We ran BEEF-vdW on rhombohedral MgCd2Hg2Se5 in R3m and found that its computed band gap is 0.00 eV.
We ran HSE12s on hexagonal PtZn3 in P63/mmc (remark: without LO-TO splitting) and found that its top optical phonon is 208 cm-1.